First-principles data

With r²SCAN, we obtain for an AuErMg(0001) slab (#189) a surface energy of 1.17 J/m2. With PBEsol, we obtain for C6Nb5Ti (#12) a net moment of 0.00 μB/atom. With PBEsol, we obtain for Bi3Te4 (R-3m) a density of 8.11 g/cm³, an energy above competing phases of 43 meV/atom and a states at Fermi level of 0.46 per eV per atom. Calculations on a Pd2SbSn(11-20) slab (#187) with r²SCAN yield a work function of 4.62 eV.